Simulation summary

| Compound | Space group | Case | Functional | Remark | Result |
|---|---|---|---|---|---|
| Rb3Tl2I5 | C2/m, no. 12 | Pb substitutional on Tl (Pb_Tl) | r2SCAN+rVV10 with HSE06 band edges | - | N_unpaired (q = +1) 0.00; N_unpaired (q = 0) 1; N_unpaired (q = -1) 2; N_unpaired (q = -2) 1 |
| (10-11)-oriented Cs6K3AlSb4 surface | P6_3/mmc, no. 194 | a half-occupied layer of K termination above a half-occupied layer of Sb, a half-occupied layer of K and Cs, from the bulk band edges | r2SCAN+rVV10 | - | E_vac − E_CBM 1.36 eV |
| (110)-oriented Ruddlesden-Popper Sr2MnO4 surface | - | a half-occupied layer of O termination above Sr2MnO2 | r2SCAN+U | - | surface energy per unit area 1.15 J/m² |
| mu-Nb7Ni6 | - | neutral Nb-site vacancy (V_Nb), 6c position, (x, y, z) = (0, 0, 0.35), niobium-rich environment | r²SCAN | - | E_f 2.21 eV |
| Ba2SrWO6 | C2/m, no. 12 | La substitutional on Sr (La_Sr), in the growth limit that most favours this defect | r2SCAN with HSE06 band edges | further charges may be stable | formation energy E_f of the defect with charge +1 for a Fermi level at the top of the valence band -3.70 eV; formation energy E_f of the defect with charge 0 for a Fermi level at the top of the valence band 0.22 eV |
| La2MgRuO6 | R-3 | (0001) surface, ending in half a plane of Mg over LaO3 | r²SCAN | - | μ_loc (topmost Ru atoms) 1.03 μB |
| NixZn1−xPt (x = 0.5) | P4/mmm, no. 123 | random solid solution | r²SCAN | - | ΔE_mix 13.1 meV atom⁻¹; enthalpic interaction parameter 0.104 eV per shared site; total spin moment per atom 0.30 μB per atom; density 15.62 g/cm³; (V − V_Vegard)/V_Vegard 0.3 % |
| (0001)-oriented TeSe2 surface | R-3m, no. 166 | Se termination above Te | r2SCAN+rVV10 | - | cleavage energy per unit area 20.3 meV/Å²; mean of the two principal surface stresses (tension positive) 0.1 N/m |
| GaP1−xNx (x = 0.077) | F-43m, no. 216 | random solid solution | r²SCAN | - | mean first-shell distance R for Ga–P pairs 2.36 Å; mean first-shell distance R for Ga–N pairs 2.05 Å |
| (001)-oriented emplectite BiCuS2 surface | - | S termination above Cu | r2SCAN+rVV10 | - | mean of the two principal surface stresses (tension positive) 0.0 N/m |
| bixbyite In2O3 | Ia-3 | interstitial F next to interstitial F | HSE06 | F_i–F_i can rearrange into a lower defect; F_i can rearrange into a lower defect | association energy (energy cost of separating the pair) for Fermi level in the middle of the gap -0.11 eV; association energy (energy cost of separating the pair) for Fermi level at the conduction band minimum -0.21 eV |
| (001)-oriented CeRu2B2 surface | Fddd, no. 70 | Ru termination above CeB2 | r²SCAN | - | surface energy per unit area 2.16 J/m² |
| zircon-type ScVO4 | - | Mg substitutional on Sc (Mg_Sc) | DD-RSH-CAM | - | transition level ε(-/+) measured from the VBM 1.83 eV; transition level ε(-/+) measured down from the CBM 3.80 eV |
| (101)-oriented Sc4AsTe4 surface | C2/m, no. 12 | ScTe2 (out of Sc4AsTe4) termination above Sc3AsTe2 (out of Sc4AsTe4) and Sc4AsTe4 | r2SCAN+rVV10 | - | surface energy per unit area 0.70 J/m² |
| (001)-oriented Ca2Fe(PO4)2·4H2O surface | P-1, no. 2 | O termination above OH | r2SCAN+U | - | displacement of surface oxygen atoms away from the middle of the slab -0.04 Å |
| La2Ti2O7 | P2_1, no. 4 | N substitutional on O (N_O), 2a site (0.27, 0.66, 0.59), most favorable growth conditions for the defect | r2SCAN with HSE06 band edges | - | formation energy E_f of the defect with charge +3 for a Fermi level at the top of the valence band -3.38 eV; formation energy E_f of the defect with charge +2 for a Fermi level at the top of the valence band -1.92 eV; formation energy E_f of the defect with charge 0 for a Fermi level at the top of the valence band 2.38 eV; formation energy E_f of the defect with charge -1 for a Fermi level at the top of the valence band 4.08 eV |